Computed values

## 4H-silicon carbide, complex formed by a chlorine atom occupying a carbon lattice site and a carbon interstitial, on the hexagonal site of C, net spin 0 μB at charge +1 and 1 μB at charge 0, in a metastable form at charge +1
HISS results
remark: it has rearranged away from the named sites; from an extrapolated curve; such barriers missed their lab check, and real ones can be far lower
ΔEb for electron capture, q = +1 (classical, from potential energy curves along the configuration coordinate): 0.09 eV

## CdF2 (bulk) in Fm-3m, etch reaction CdF2(s) + HBr(g) → CdFBr(g) + HF(g)
RPBE//r2SCAN+rVV10 results
remark: only r2SCAN+rVV10 has a lab check's verdict
overall energy of reaction per atom etched: 0.49 eV

## monoclinic HfO2(001) after fluorination, with 7.6 F atoms/nm² in bridge sites, C atom (in C5HF6O2; bonded to 3 F and C; C-F 1.33 to 1.34 Å, C-C 1.54 Å) of reacted hexafluoroacetylacetone (enol) (split into C5HF6O2 (on Hf) and H (on O)), coverage 0.95 per nm²
HSE06 ΔSCF on r2SCAN+rVV10 geometries results
remark: its lab check passed, but had no case like this; one of several forms of this termination; the surface is metastable, as it has a lower form; other products may be lower
C 1s binding energy (referenced to the vacuum level of the adsorbate-free surface, calibrated to one measured line): 298.32 eV

## a-Ga-Zn-O (cation ratio Ga:Zn = 1:1), O atom (neighbours Ga at 1.80 Å (which has 4 O), Ga at 1.84 Å (4 O), Zn at 1.96 Å (4 O)), defect-free, quenched sample 5, 1 eV broadening, energy scale calibrated to ZnO's measured peak
r2SCAN with half a core hole results
remark: such values missed their lab check; a learned potential made the glass
onset energy of the oxygen K-edge NEXAFS spectrum at the 0.25 Mb level: 532.69 eV
spectral centroid Ec of the oxygen K-edge absorption in the range 528 to 548 eV: 539.44 eV
energy of the 1st of 2 peaks in the oxygen K-edge X-ray absorption spectrum: 536.7 eV
energy position of oxygen K-edge XANES peak 2 of 2: 540.2 eV

## CF2 on GaAs(110) with every top Ga capped by one OH and every top As capped by one H, coverage 0.74 per nm², intact
r2SCAN+rVV10 results
remark: not checked against measurements; the surface is metastable, as it has a lower form; at best metastable, as a reacted form is lower in r2SCAN+rVV10; a bond of the surface opens
adsorption energy (negative if bound): -1.21 eV

## Ru(CO)4 on CO/Ru(0001) at a precoverage of 7.9 CO/nm², 1.02 nm² cell
rev-vdW-DF2 results
remark: a ligand is bound by another atom than usual
Bader charge on the adsorbate (net): -0.45 e
ΔΦ (after minus before adsorption): 0.10 eV
harmonic ν_max of the adsorbate: 2055 cm⁻¹

## niobium cluster (n = 6) on a monolayer MoTe2 support, lowest form found, unreacted with the surface
DFT (PBEsol) results
remark: the same calculation in r2SCAN+rVV10 missed its lab check; the program warned about an electronic state
average energy per atom needed to remove all atoms of the cluster from the surface to vacuum as free atoms: 5.34 eV

## CH3NC(CH2)NCH3* → CH3NCNCH3* + CH2* on Cl-precovered, Si-terminated CoSi2(111) (5.4 Cl/nm²), 1.12 nm² cell
r2SCAN+rVV10//rev-vdW-DF2 results
remark: the same calculation in rev-vdW-DF2 missed its lab check on clean surfaces' barriers; the surface itself rearranges; the layer rearranges into a lower form than its reference; the layer has a lower arrangement that the search missed; counts from the reactant's rearranged layer; the barrier may be too low, as DFT didn't follow the whole path
activation barrier relative to the adsorbed reactant: 1.06 eV
Ea,rev (from separately adsorbed products): 1.45 eV

## wurtzite aluminum nitride in P63mc, no. 186, complex formed by a carbon atom occupying a nitrogen lattice site and a sulfur atom occupying a nitrogen lattice site, charge +1, spin 1/2, about Cs symmetry, nucleus: Al with 3 N at 1.87 to 1.89 Å and 1 C at 2.03 Å, 2.03 Å from the atom with the most spin
hybrid DFT (HSE06) results
remark: the isotropic part lacks core polarization
²⁷Al Fermi contact coupling A_iso: 46.0 MHz
b(²⁷Al) = (A∥ − A_iso)/2: 15.5 MHz

## niobium adatom on platinum (100)
transition-state theory on PBEsol with r2SCAN+rVV10's prefactor results
remark: the same calculation in r2SCAN+rVV10 missed its lab check on barriers; the adatom is metastable, as it's lower once it enters or rearranges the surface
single-path hopping rate in the most favourable direction at 25 °C: 4.5e-19 s⁻¹
single-path hopping rate in the most favourable direction at 100 °C: 7.3e-13 s⁻¹
single-path hopping rate in the most favourable direction at 250 °C: 8.6e-06 s⁻¹
single-path hopping rate in the most favourable direction at 400 °C: 0.071 s⁻¹

## wet-etch step in which aqueous F⁻ breaks the Ta-O bond of the Ta2O5 cluster model TaO(OH)2-OTaO(OH)2, 1 further explicit water, etchant at 1 mol/L, a path on which the metal first binds the new group
PBE0-D3(BJ)/SMD//B3LYP-D4 results
remark: this method missed its lab check; the change with temperature is unreliable; the metal has fewer neighbors than in many solids, so may react far more easily than its film; the metal may hold too few waters; with so few waters the barrier may be far off; ωB97M-V's barriers on metals are below measured ones; forms with a further bridge, which can be much lower, were left out
lg(k/s⁻¹) per bond from Eyring theory at 80 °C and c(etchant) = 1 mol/L: 6.4

## reaction Cu(hfac)2* + H* → Cu(hfac)* + Hhfac* on Al-terminated θ-CuAl2(001) precovered with 10.9 H per nm², 1.83 nm² cell, Hhfac: hexafluoroacetylacetone (enol), hfac: hexafluoroacetylacetonate
harmonic transition-state theory on rev-vdW-DF2 results
remark: this method missed its lab check on clean surfaces' barriers; the surface itself rearranges; the layer rearranges into a higher form than its reference, and a lower one may exist; it may split as it lands; only an estimate, as no saddle converged; may be too fast, as any rise to the separated fragments isn't counted
log10(kf/s⁻¹) at 200 °C, per site at unit coverages: 3.8
log10(kf/s⁻¹) at 300 °C, per site at unit coverages: 5.4
log10(kf/s⁻¹) at 400 °C, per site at unit coverages: 6.5